First-principles data

At the r2SCAN+rVV10 level, MeOH adsorbed on Ru(0001), with a quarter layer of O in hcp hollows (2×2) (coverage 0.99 per nm², intact) shows a net Bader charge of the adsorbate of 0.07 e and an adsorbate-induced work-function shift, Δφ of -0.82 eV.